DFT results

PbHgSe2 in R3m / PBE+D3 / V/N: 32.3 Å³/atom